Simulation summary

formula & symmetry & system & theory & result \\
\hline
Al7BN8 & Cm, no. 8 & vanadium at the Al position, an ordered alloy, on the 4b site with 4 N neighbours at a mean 1.90 Å & DFT (r2SCAN) & Bader charge of the V atom (defect charge +2) 2.01 e; Bader charge of the V atom (defect charge +1) 1.87 e; Bader charge of the V atom (defect charge 0) 1.66 e; Bader charge of the V atom (defect charge -1) 1.35 e; Bader charge of the V atom (defect charge -2) 0.92 e \\
ZrO2 & P42/nmc & vanadium (V, which isn't a vacancy) on Zr's site & DFT (r2SCAN) & Bader charge of the V atom (defect charge +1) 2.33 e; Bader charge of the V atom (defect charge 0) 2.17 e; Bader charge of the V atom (defect charge -1) 1.94 e; Bader charge of the V atom (defect charge -2) 1.56 e \\
rutile SnO2 & - & vanadium at the Sn position & DFT (r2SCAN) & Bader charge of the V atom (defect charge +1) 2.43 e; Bader charge of the V atom (defect charge 0) 2.25 e \\
bixbyite In2O3 & Ia-3 & vanadium (V, which isn't a vacancy) on In's site, on the 24d site with 6 O neighbours at a mean 2.19 Å & DFT (r2SCAN) & Bader charge of the V atom (defect charge +2) 2.35 e \\
alpha-Si3N4 & P31c, no. 159 & vanadium at the Si position, on the 6c site with 4 N neighbours at a mean 1.74 Å & DFT (r2SCAN) & Bader charge of the V atom (defect charge +1) 2.07 e; Bader charge of the V atom (defect charge 0) 1.94 e; Bader charge of the V atom (defect charge -1) 1.73 e; Bader charge of the V atom (defect charge -2) 1.43 e \\
3C-SiC & F-43m, no. 216 & vanadium at the Si position & DFT (r2SCAN) & Bader charge of the V atom (defect charge +1) 1.71 e \\